* Cd$_{3}$Sb$_{2}$ (P$\bar{3}$m1, #164): LDA density of states N(E) averaged over approximately E$_{F}$ ± 0.2 eV 0.363 states/eV per atom
* Ti2W2Ru (I4/mmm): GGA-PBEsol density of states N(E) averaged over approximately E$_{F}$ ± 0.2 eV 0.567 states/eV per atom, isotropic shear modulus μ (Hill approximation) 106.9 GPa, VRH Young's modulus 278.2 GPa, elastic modulus C$_{11}$ 428.5 GPa, elastic modulus C$_{12}$ 126.3 GPa, elastic modulus C$_{13}$ 150.4 GPa
* Sc$_{2}$GeSe (R$\bar{3}$m, #166): HSE V/N 20.9 A^3/atom
* HfRuRh$_{2}$B (P4/mmm, #123): OFR2 enthalpy of formation -0.66 eV atom⁻¹